First-principles data

Sc$_{3}$Pd$_{2}$In$_{4}$ [P3], Hf$_{Sc}$ center, substituted fraction x = 1/9 by HSE -> energy of substitution 0.90 eV
LaScTl2Se4 [#10], Sn(Sc), 1 in 4 by r²SCAN -> energy of substitution 4.13 eV
Sc$_{2}$IrCu [Fm$\bar{3}$m], W$_{Sc}$ center, substituted fraction x = 1/16 by PET-OMat-S (machine-learned potential) -> energy of substitution 2.28 eV
Pt$_{2}$CuZn [P4/mmm], Pd$_{Cu}$ center, substituted fraction x = 1/8 by GGA-PBEsol -> energy of substitution 0.44 eV
Ti$_{4}$Co$_{7}$Ge$_{6}$ [Im$\bar{3}$m], In$_{Ge}$ center, substituted fraction x = 1/12 by HSE -> energy of substitution 1.41 eV
rock-salt tin selenide [Fm$\bar{3}$m], As$_{Sn}$ center, substituted fraction x = 1/16 by SCAN+rVV10 (remark: doubtful: it includes the strain energy of another functional's geometry) -> energy of substitution 1.07 eV
rhombohedral Bi2Se3 [R-3m], Cl substituting for Se (6-fold site), 1 in 21 by PBEsol+D3(BJ) (remark: doubtful: it includes the strain energy of another functional's geometry) -> energy of substitution -0.23 eV
GdAuCu$_{4}$ [F$\bar{4}$3m], Fe$_{Cu}$ center, substituted fraction x = 1/16 by r²SCAN (remark: doubtful: it includes the strain energy of another functional's geometry) -> energy of substitution 0.89 eV